[DFT-r2SCAN] amorphous In-Zn oxide (In:Zn = 1:1), Zn atom (bonded to 4 O; 2.88 Å from the defect) at interstitial H (charge -1; as a hydroxyl; nearest metals Zn at 2.4 Å, Zn at 2.6 Å, Zn at 2.7 Å, Zn at 2.7 Å and Zn at 2.9 Å) (remark: not checked against measurements; a learned potential made the glass; it may ionize in a larger cell; metals trap two of the electrons, and in HSE06 such forms are almost never as stable as charge +1; includes a lasting rearrangement of the glass; without the cell's charged background, about 0.2 eV higher per unit of positive charge; with the core hole its sign may differ): initial-state Zn 1s binding-energy shift (relative to its element's mean in the defect-free film) = 0.04 eV, initial-state Zn 1s binding-energy shift (relative to the same atom without the defect) = 0.20 eV
[r2SCAN+rVV10] W(110) (clean surface), reaction SiMe(NMe2)3 → SiMe(NMe2)2* + NMe2* (SiMe(NMe2)3 = tris(dimethylamino)(methyl)silane), 1.13 nm² cell: Si-N distance at the transition state (a bond that the reaction breaks) = 2.11 Å, lower bound on the transition state's imaginary frequency = 100 cm-1, zero-point correction to the transition-state energy (relative to the separated reactants) = -0.01 eV
[DFT-r2SCAN] amorphous indium zinc oxide with an atomic In:Zn ratio of 1:5, O atom (bonded to 1 In and 3 Zn; 2.78 Å from the defect) at an O vacancy holding two H (charge 0; as two H on metals; the missing O was bonded to 1 In and 3 Zn; nearest metals Zn at 2.0 Å, Zn at 2.1 Å, In at 2.4 Å, Zn at 2.6 Å and Zn at 2.6 Å) (remark: not checked against measurements; a learned potential made the glass; with the core hole its sign may differ): initial-state O 1s binding-energy shift (relative to its element's mean in the defect-free film) = 0.45 eV, initial-state O 1s binding-energy shift (relative to the same atom without the defect) = 0.54 eV
[DFT-r2SCAN] amorphous In-Ga-Zn-O (In:Ga:Zn = 4:2:3), Ga atom (bonded to 4 O; 3.34 Å from the defect) at an O vacancy holding two H (charge +2; as one H on metal and a hydroxyl; the missing O was bonded to 4 In; nearest metals In at 2.1 Å, In at 2.3 Å, In at 2.6 Å, In at 2.6 Å and In at 3.3 Å) (remark: such values missed their lab check; a learned potential made the glass): quadrupole coupling C_Q of ⁷¹Ga = 20.3 MHz, field-gradient asymmetry η = 0.74
[RPBE//rev-vdW-DF2] layer of C adatoms on the Mo/N-terminated β-Mo2N(001) surface, 1.08 nm² cell (remark: not checked against measurements): mean formation energy per adsorbate (0.9 per nm², against CH4(g) and H2(g)) = 0.98 eV, mean formation energy per adsorbate (3.7 per nm², against CH4(g) and H2(g)) = 1.09 eV, mean formation energy per adsorbate (5.6 per nm², against CH4(g) and H2(g)) = 1.30 eV
[r2SCAN+rVV10 on r2SCAN geometries] copper [Fm-3m], brittle cleavage along a (111) sheet of Fe solutes occupying Cu lattice sites, 4.52 Fe per nm² or 1 per 4 primitive cells of the plane, neutral cell, cut between atomic planes 2.06 Å apart (remark: not checked against measurements): change in the rigid work of separation per Fe atom (from the pure crystal's) = 0.11 eV, peak traction (in rigid separation, estimated at r2SCAN's peak opening) = 24.2 GPa, relative change in the peak traction (from the pure crystal's, estimated at r2SCAN's peak opening) = 0.6 %
[r2SCAN+rVV10] clean (100)-oriented TiN surface, reaction Mo(C6H6)2 → C12H11Mo* + H* (by C-H scission, with the H going to the surface's N), 1.16 nm² cell: Bader charge of the reacting Ti atom at the transition state = 1.88 e, Bader charge of the reacting N atom at the transition state = -1.74 e, Bader charge of the reacting C atom at the transition state = -0.44 e, Bader charge of the reacting H atom at the transition state = 0.34 e
[HSE06 on r2SCAN geometries] amorphous In-Ga-Zn-O (In:Ga:Zn = 1:4:1), O atom (neighbours Ga at 1.93 Å (which has 5 O), Ga at 1.97 Å (4 O), Ga at 1.97 Å (5 O), Zn at 2.09 Å (4 O); 3.61 Å from the defect) at an O vacancy holding one H (charge 0; as H on metal; the missing O was bonded to 1 In, 2 Ga and 1 Zn; nearest metals Ga at 1.8 Å, Zn at 2.1 Å, In at 2.3 Å, Ga at 2.5 Å and Ga at 3.5 Å) (remark: not checked against measurements; a learned potential made the glass; it may ionize in a larger cell; this form is never the stable one in HSE06): isotropic ¹⁷O hyperfine coupling = -103 MHz, principal ¹⁷O hyperfine value (smallest in size) = -93.0 MHz, principal ¹⁷O hyperfine value (middle in size) = -94.0 MHz, principal ¹⁷O hyperfine value (largest in size) = -122 MHz
[DFT-HSE06] (212) twin boundary in rutile SnO2 (remark: not checked against measurements): grain boundary energy = 1.434 J/m²
[r2SCAN on r2SCAN+rVV10 geometries] (21-30)-plane 180° domain wall of wz-Al0.796Sc0.204N, an IDB* with a kink every 2½ cells, whose step moves those kinks, one random arrangement of 216 sites (remark: not checked against measurements): wall energy = 220 mJ/m²
[one-shot HSE06 on r2SCAN+rVV10 orbitals and geometries] a free-standing (011) film of 8 cation layers cut from polar orthorhombic (Pca21) ZrO2, polar axis c, 1×2 cell, with 1 × (F⁻ added on the positive face and O replaced by F on the negative face) per 76 Å² cell (remark: not checked against measurements; includes the effect of the field from its faces' net charge; it may have no barrier to the lower form; rough, as the bare film leaves this phase; only metastable): energy change from the bare film (per pair of charges put on the faces, taking up HF and giving off H2O, negative if favorable) = -0.335 eV
[DFT-r2SCAN] the Σ17 (530)[001] symmetric tilt grain boundary in bcc Nb (remark: not checked against measurements): work of cleaving the perfect crystal on the boundary's planes = 4.73 J/m²
[RPBE] fluorine-containing 52.2° asymmetric Σ75 boundary with GB planes (3 -4 0) and (2 -11 10) in bcc molybdenum, lowest arrangement found, 5.37 solute atoms per nm² (remark: not checked against measurements; the solute changed the boundary's structure; a lower structure may exist): segregation energy from its most stable site in bulk Mo (negative if bound) (mean per solute atom) = -3.39 eV
[DFT-r2SCAN] H at an interstitial site in amorphous Sn-Zn oxide (Sn:Zn = 1:2 at. ratio), charge -1, as a hydroxyl whose O is bonded to Sn at 2.01 Å, Zn at 2.01 Å, with the next O 1.75 Å from H (remark: a learned potential made the glass; this method's wavenumbers just missed their lab check): harmonic O-H stretch wavenumber = 3338 cm-1, O-H bond length = 0.984 Å, Bader charge of H = 0.63 e
[scalar-relativistic MP2] isolated system of one neutral silver atom and one neutral bismuth atom, lowest electronic state found, classical scattering by the repulsive part of the potential, by centre-of-mass energy (remark: not checked against measurements): momentum-transfer cross section (at 100 eV) = 5.82 Å², momentum-transfer cross section (at 300 eV) = 3.87 Å², momentum-transfer cross section (at 1000 eV) = 2.23 Å²
[PBEsol + Boltzmann transport with a constant relaxation time] BaAl2Ge2 [I4/mmm], r2SCAN structure (remark: the same calculation in r2SCAN missed its lab check on Hall coefficients for a constant mean free path): ordinary weak-field Hall coefficient at 295 K (negative if electron-like) (field along a) = -2.90 ×10⁻¹⁰ m³/C, ordinary weak-field Hall coefficient at 295 K (negative if electron-like) (field along c) = 2.71 ×10⁻¹⁰ m³/C, ordinary weak-field Hall coefficient at 295 K (negative if electron-like) (averaged over directions) = -1.03 ×10⁻¹⁰ m³/C
[r2SCAN on HSE06 geometries] silicon, Pt_i, charge +1, spin 1/2, about C2h symmetry, nucleus: Si with 4 Si at 2.35 to 2.37 Å, 3.75 Å from the atom with the most spin, mean of 4 alike (remark: probably depends on the cell's size; the isotropic part lacks core polarization): isotropic ²⁹Si hyperfine coupling a = -6.33 MHz, axial ²⁹Si hyperfine coupling b (A∥ = a + 2b) = -1.69 MHz
[PBE0-D3(BJ)//ωB97X-D3(BJ)] gas-phase reaction Hf(CH3O)(MeCp)2(CH3) + Si(NH2)4 → Hf(NHSi(NH2)3)(CH3O)(MeCp)(CH3) + MeCpH, second reactant: a molecular model of an amino group; surface modeled: silicon nitride; MeCpH: 1-methylcyclopentadiene (remark: not checked against measurements; another of the model's groups binds in the highest saddle, which may lie too low): activation enthalpy at 298 K (from separated reactants, singlet path) = 70.6 kJ/mol
[r2SCAN+rVV10] HfO2 in the tetragonal P42/nmc phase, clamped to the polar phase's (101) plane at +2% biaxial strain, in its own lowest orientation (remark: the tetragonal cell is distorted, and is tetragonal only on average): mean Bader charge of Hf = 2.74 e, mean Bader charge of O = -1.37 e
[optB88-vdW//r2SCAN+rVV10] amorphous Ta2O5 with 4.7 OH per nm², reaction O-H* + Hf(OtBu)4 → O-Hf(OtBu)3* + tBuOH (Hf(OtBu)4 = tetrakis(tert-butoxo)hafnium), 1.27 nm² cell (remark: not checked against measurements; one patch of a glass that a learned potential made; the slab has a lower form): reaction energy (from the separated reactants to the adsorbed products) = -2.56 eV, reaction energy (from the separated reactants to the separated products) = -1.53 eV, desorption energy of the gaseous product = 1.03 eV
[r2SCAN-D4/SMD//B3LYP-D4] breaking of the gallium–oxygen bond by HCl in water in the Ga(OH)2(H2O)–OIn(OH)2(H2O) cluster model of indium, gallium, zinc or tin oxide (for example IGZO or ITO), 3 further explicit waters, etchant at 1 mol/L, its parts already together, a path on which the metal first binds the new group (remark: this method missed its lab check; in ωB97M-V/SMD it lies below a neighboring minimum, so is no barrier from that side; includes the metal's uptake of water; the metal may hold too few waters; forms with a further bridge, which can be much lower, were left out): Gibbs energy of the second transition state relative to the separated reactants (Ga-O breaks, 25 °C) = -63.8 kJ/mol
[DD-PBE0] an O vacancy in amorphous In-Ga-Zn oxide (In:Ga:Zn = 5:1:6), 162-atom sample no. 7, Fermi level at the conduction band minimum, against ½O2 (remark: a learned potential made the glass; not checked against measurements; corrected for the glass's own relaxation): formation energy at the most stable site (charge +2) = 2.08 eV
[ωB97M-V//ωB97X-D3(BJ)] gas-phase V(SH)⁺ production via e⁻ + V(SH)2 → V(SH)⁺ + SH + 2e⁻ (remark: not checked against measurements): thermochemical threshold energy at 0 K = 10.43 eV
[r2SCAN-D4//ωB97X-D3(BJ)] gaseous WF4Cl2, name: dichlorotetrafluorotungsten (remark: not checked against measurements): vertical ionization energy = 11.99 eV, adiabatic ionization energy = 11.04 eV, vertical electron affinity = 2.99 eV, adiabatic electron affinity = 3.25 eV, anion vertical detachment energy = 3.56 eV